First-principles data

When interstitial Sn in amorphous HfO2 (total cell charge +3, mean over cells of the lowest-energy site) is calculated with DFT (r2SCAN) (remark: this method missed its lab check; a learned potential made the glass), the nearest-neighbor distance of Sn is 2.05 angstrom.
When an interstitial Sn atom in amorphous SiOC with 9% C and no H (total cell charge 0, mean over cells of the lowest-energy site) is calculated with DFT (r2SCAN) (remark: this method missed its lab check; the glass is a bond-switching model), the nearest-neighbor distance of Sn is 2.01 angstrom.